When triclinic Hf1 S2 Se1 Te3 Zr2 [No. 1] is calculated with HISS (remark: doubtful: it includes the strain energy of another functional's geometry), the energy relative to the Cm ordering with 44% unlike pairs is -1.851 meV per atom.